DFT results

With r2SCAN molecular dynamics, we obtain for the recoil ejection of Cl from the surface of rearranged form of bare monoclinic HfO2(001), then modified (O replaced by 2 Cl: 2.8 per nm²) (kick along the outward normal to the Cl atom, which has 3 Cl-Hf bonds to the surface and lies 2.26 Å below the highest atom, 1.06 nm² cell at 0 K, one trajectory after a recoil of 7.568 eV) a pull-back force on Cl at 8.37 fs of 1.24 eV/Å, a pull-back force on Cl at 17.2 fs of 2.11 eV/Å, a pull-back force on Cl at 25.15 fs of 2.33 eV/Å, a pull-back force on Cl at 35.73 fs of 1.92 eV/Å, a pull-back force on Cl at 47.66 fs of 1.41 eV/Å and a pull-back force on Cl at 58.66 fs of 1.15 eV/Å. Calculations on the recoil ejection of Cl from the surface of (111)-oriented copper with 9.1 × 10¹⁴ chlorine atoms/cm² added to its bare surface (PKA: outermost Cl with 3 Cl–Cu bonds to the surface, E_PKA = 3.021 eV, direction: outward normal, cell: 0.66 nm², temperature: 0 K, one trajectory) with r2SCAN molecular dynamics yield a pull-back force on Cl at 14.62 fs of 1.72 eV/Å, a pull-back force on Cl at 28.21 fs of 1.44 eV/Å, a pull-back force on Cl at 48.31 fs of 0.92 eV/Å, a pull-back force on Cl at 73.52 fs of 0.45 eV/Å and a pull-back force on Cl at 100.31 fs of 0.24 eV/Å.